Simulation summary

1. monoclinic Si2CGe in Cm, no. 8, neutral missing carbon atom (v_C) (site 1 of 3), 36-atom cell, from the pure elements: DFT-LDA (remark: doubtful) formation energy -0.6 eV
2. tetragonal MgCdHgZnTe4 in I-4, no. 82, neutral cadmium-on-magnesium antisite (Cd_Mg), 32-atom cell, from the pure elements: PET-OMAD-S (machine-learned potential) formation energy 0.9 eV
3. rhombohedral Ag3AsS3 in R3c, no. 161, neutral silver-on-arsenic antisite (Ag_As), 28-atom cell, from the pure elements: GGA-PBEsol formation energy 1.6 eV
4. BiSbTe3, neutral tellurium-on-bismuth antisite (Te_Bi) in a sheet, 20-atom cell, from the pure elements: DFT-LDA (remark: doubtful: it includes the strain energy of another functional's geometry) formation energy 1.1 eV
5. orthorhombic Nb3MoN4 in Pmm2, no. 25, neutral missing niobium atom (v_Nb) (site 3 of 3), 32-atom cell, from the pure elements: GGA-PBE (remark: doubtful: it includes the strain energy of another functional's geometry) formation energy 1.9 eV
6. monoclinic MgZnO2 in Cm, no. 8, neutral missing zinc atom (v_Zn) (site 2 of 3), 36-atom cell, from the pure elements: GGA-PBE formation energy 5.6 eV
7. Cs2Rb2Cl3Br in Pmm2, neutral Rb interstitial, under +0.8% of biaxial strain in the (100) plane ({110} on the underlying tetragonal axes), 32-atom cell, from the pure elements: GGA-PBE formation energy 2.6 eV
8. cubic ScAl3N4 in Pm-3m, no. 221, neutral missing aluminum atom (v_Al), 32-atom cell, from the pure elements: SevenNet-l3i5 (machine-learned potential) formation energy 5.6 eV
9. tetragonal Cu2ZnGeSe4 in I-4, no. 82, neutral selenium self-interstitial (Se_i), 32-atom cell, from the pure elements: AM05 (remark: doubtful: it includes the strain energy of another functional's geometry) formation energy 2.7 eV
10. tetragonal Y2BiO2 in I4/mmm, no. 139, neutral missing yttrium atom (v_Y), under -0.75% of biaxial strain in the (001) plane (on the ordered crystal's own axes), 25-atom cell, from the pure elements: MACE-MPA-0 (machine-learned potential) formation energy 6.1 eV
11. rhombohedral FeNiSi4 in R-3m, no. 166, neutral silicon-on-nickel antisite (Si_Ni), 24-atom cell, from the pure elements: GGA-PBE formation energy 2.2 eV
12. rhombohedral ScAlO3 in R3c, no. 161, neutral missing oxygen atom (v_O), 40-atom cell, from the pure elements: MACE-MPA-0 (machine-learned potential) formation energy 6.4 eV
13. tetragonal TaNb2C3 in I4/mmm, no. 139, neutral missing carbon atom (v_C) (next to 5 Nb and 1 Ta), 30-atom cell, from the pure elements: SCAN (remark: doubtful: it includes the strain energy of another functional's geometry) formation energy 0.4 eV
14. rhombohedral In3Ga3PAs5 in R3, no. 146, neutral phosphorus-on-indium antisite (P_In) (site 2 of 3), 24-atom cell, from the pure elements: r2SCAN meta-GGA (remark: doubtful: it includes the strain energy of another functional's geometry) formation energy 2.2 eV
15. rhombohedral Ga4AlN4P in R3m, no. 160, neutral missing nitrogen atom (v_N) (site 2 of 4), 30-atom cell, from the pure elements: PET-OMat-S (machine-learned potential) formation energy 3.0 eV
16. hexagonal Ti4HgPbC2 in P-6m2, no. 187, neutral missing titanium atom (v_Ti) (site 1 of 2), 32-atom cell, from the pure elements: MACE-MPA-0 (machine-learned potential) formation energy 3.5 eV
17. trigonal SnPtSe4 in P-3m1, no. 164, neutral missing selenium atom (v_Se) (next to 3 Sn), 24-atom cell, from the pure elements: PBE+D3(BJ) (remark: doubtful: it relaxed to a cell whose proportions differ from the given one's by over 8%) formation energy 1.5 eV
18. monoclinic SnGe4SiN8 in C2/m, no. 12, neutral tin-on-germanium antisite (Sn_Ge) (4-fold site), 28-atom cell, from the pure elements: DFT-LDA (remark: doubtful: it includes the strain energy of another functional's geometry) formation energy 0.7 eV
19. D022 TiAl3, neutral missing aluminum atom (v_Al) (site 2 of 2), 36-atom cell, Al-rich: PET-OMAD-S (machine-learned potential) formation energy 2.4 eV
20. hexagonal Nb2CO in P-6m2, no. 187, neutral oxygen self-interstitial (O_i), 36-atom cell, from the pure elements: GGA-PBE formation energy -0.8 eV
21. monoclinic TaNbO5 in P21/m, no. 11, neutral missing oxygen atom (v_O) (site 3 of 4), 28-atom cell, from the pure elements: LAK (remark: doubtful: it includes the strain energy of another functional's geometry) formation energy 6.2 eV
22. trigonal SnSi4C5 in P3m1, no. 156, neutral carbon-on-silicon antisite (C_Si) (site 2 of 4), 40-atom cell, from the pure elements: GGA-PBEsol formation energy 4.5 eV
23. trigonal GaAl2N3 in P3m1, no. 156, neutral missing nitrogen atom (v_N) (site 3 of 6), 48-atom cell, from the pure elements: GGA-PBE formation energy 3.6 eV
24. monoclinic Si2CO6 in C2, no. 5, neutral silicon-on-carbon antisite (Si_C), 36-atom cell, from the pure elements: DFT-LDA (remark: doubtful) formation energy -5.2 eV
25. rhombohedral Na5Cl4Br in R-3m, no. 166, neutral hydrogen in an interstitial position (H_i), 30-atom cell, from the pure elements: r2SCAN meta-GGA (remark: doubtful: it includes the strain energy of another functional's geometry) formation energy 2.5 eV
26. MgCdSe2 in R3m, neutral Se vacancy (next to 3 Cd and 1 Mg), 28-atom cell, from the pure elements: r2SCAN+D4 formation energy 3.1 eV
27. calcite-type GaBO3 in R-3c, neutral Li interstitial, 40-atom cell, from the pure elements: GGA-PBE formation energy 1.7 eV
28. rhombohedral WTi3C4 in R-3m, no. 166, neutral tungsten-on-titanium antisite (W_Ti) (site 2 of 2), 32-atom cell, from the pure elements: PET-OMat-S (machine-learned potential) formation energy 1.3 eV
29. LiAlO2 in P41212, neutral H interstitial, 32-atom cell, from the pure elements: PET-OMat-S+D3(BJ) (machine-learned potential) formation energy 2.4 eV
30. tetragonal Zr2TiN3 in I4/mmm, no. 139, neutral missing zirconium atom (v_Zr), 30-atom cell, from the pure elements: GGA-PBE formation energy 2.8 eV
31. trigonal HgZnSSe in P3m1, no. 156, neutral zinc-on-mercury antisite (Zn_Hg) (site 4 of 4), 48-atom cell, from the pure elements: MACE-MPA-0 (machine-learned potential) formation energy -1.3 eV
32. monoclinic Ti4Si3Ge in P2/m, no. 10, neutral germanium-on-silicon antisite (Ge_Si) (next to 2 Ge, 2 Si and 8 Ti), 32-atom cell, from the pure elements: GGA-PBE formation energy 0.1 eV